DFT results

formula	space group	case	functional	remark	result	observed
InGaSe2	-	nanosheet	HSE06@PBE	doubtful	electron affinity 4.06 eV	-
Sn2GeC	P3m1, trigonal	-	SevenNet-l3i5 (machine-learned potential)	without LO-TO splitting	highest zone-center phonon 452 cm⁻¹	-
SmY	P63/mmc, hexagonal	-	PW91	not the ground state	density of states within about 0.2 eV of the Fermi level 3.921 states/eV per atom; mean Fermi velocity 0.769 10⁵ m/s; spin polarisation near the Fermi level 62.00 %; largest spin moment on one atom 5.820 μB	-
wurtzite AlN	-	-	r2SCAN	-	shear modulus (Hill average) 132.4 GPa; Young's modulus (Hill average) 328.7 GPa; energy relative to the zinc blende structure -24.36 meV/atom; Poisson's ratio (Hill average) 0.242; Vickers hardness (empirical estimate) 19.99 GPa	shear modulus 131 GPa, Young's modulus 340 GPa (ceramic, 98% AlN), Poisson's ratio 0.24 (ceramic, 298 K, hot-pressed), Knoop hardness 11.77 GPa (wurtzite, 300 K)
Co3Al2GeO8	Imm2, orthorhombic	[100] axis strained uniaxially by -0.75%	PBEsol	doubtful	density of states within about 0.4 eV of the Fermi level 0.426 states/eV per atom; spin polarisation near the Fermi level -3.24 %	-
NaLaZn2Cd2P4	Pm, monoclinic	[010] axis strained uniaxially by +1%	PBEsol	-	energy relative to the unstrained cell 0.632 meV/atom; uniaxial stress, positive in tension 1.082 GPa	-
Al2Ga2SiO8	C2/m, monoclinic	[100] axis strained uniaxially by +1.6%	PBEsol	doubtful	hole mass (harmonic mean over directions) 3.040 m_e	-
Cu2CdSnO4	C2/m, monoclinic	-1% equibiaxial strain in (001)	MACE-MPA-0+D3(BJ) (machine-learned potential)	-	energy relative to the unstrained cell 1.770 meV/atom; mean in-plane stress, positive in tension -1.993 GPa	-
Mg2TiSn3O10	Cm, monoclinic	+0.75% equibiaxial strain in (001)	rigid-ion Morse (force field)	-	energy relative to the unstrained cell 1.457 meV/atom; mean in-plane stress, positive in tension 2.442 GPa	-
NbMoCo6	P-6m2, hexagonal	-	r²SCAN+rVV10	-	computed band gap 0.00 eV	-
Mo2SSe3	-	nanosheet	r²SCAN+rVV10	doubtful	electron affinity 3.94 eV	-
Ta11Nb2Cr6Fe7	R-3m, rhombohedral	-	PBE	-	volume 14.8 Å³ per atom	-